With r²SCAN, we obtain for InNbO4 (space group Pnc2, #30) an enthalpy of formation of -2.5 eV per atom.
Calculations on TlCuO (space group I-4) with r2SCAN+rVV10 yield an enthalpy of formation of -0.6 eV per atom.
With r²SCAN, we obtain for Li2MgPt3O8 (space group R-3m) an enthalpy of formation of -1.4 eV per atom.
With r2SCAN+rVV10, we obtain for anti-CdCl2-type Cs2O a ρ_calc of 4.89 g/cm3 and an atomization energy per atom of 2.66 eV per atom. In the lab, it shows a density of 4.6 g/cm³ (anti-CdCl2 type, powder, directly observed, not X-ray density) and a cohesive energy of 173 kcal/mol (atomization energy per formula unit).
With r2SCANh, we obtain for ordered Cd0.5Zn0.5S (space group Pmc2_1, #26) an enthalpy of formation of -0.9 eV per atom.
Calculations on Tl2PdI4Br2 (space group P2_1/c, #14) with HSE yield a calculated lowest direct bandgap of 0.85 eV.
With r²SCAN, we obtain for Cs2AlF7 (space group Cmmm, #65) a total magnetic moment per atom of 0.0 μB/atom.
With r2SCAN+rVV10, we obtain for Rb2CuInCl6 (space group Fmm2) an enthalpy of formation of -1.6 eV per atom.
Calculations on alpha-PtO2 (space group P-3m1) (compare: structure) with RPBE against the same structure yield a RPBE energy above the lower-energy polymorph in the attempt's report of -58 meV/atom.
With r2SCAN+U, we obtain for Pb4Fe2O7 (space group C2/m) an enthalpy of formation of -1.4 eV per atom.
Calculations on wurtzite ZnSe (space group P6_3mc, #186) with HSE yield a calculated lowest direct bandgap of 2.46 eV. Measurements on ZnSe (P63mc) find a band gap of 2.8 eV (wurtzite, 300 K, direct).
Calculations on Co2FeBO6 (space group Pnma, #62) with r2SCAN+U yield a total magnetic moment per atom of 0.0 μB/atom.